Simulation summary

r2SCAN on r2SCAN+rVV10 geometries run on (101) surface of α-cristobalite SiO₂ with a single-silanol density of 4.9 nm⁻², O atom (in C3H10HfNO2; bonded to H and Hf; accepting an H bond from O; one of 2 alike) of the adsorbed product of the step O-Hf(NEtMe)2(OH)* + H2O → O-Hf(NEtMe)(OH)2* + HNEtMe (earlier: Hf(NEtMe)4 binds at O-H and loses NEtMe as HNEtMe, then H2O replaces the grafted group's NEtMe with OH, releasing HNEtMe), adsorption density 0.61 nm⁻² (remark: the product may have lower forms) finished: Bader atomic charge q(O) in the electronic ground state = -1.31 e, atoms-in-molecules (AIM) charge on O with the core vacancy present and its charge counted = -0.79 e, Bader electrons gained by the adsorbate upon core-hole creation (overestimates the charge transfer) = 0.15, spread of the O 1s initial-state shifts across like atoms (highest minus lowest) = 0.05 eV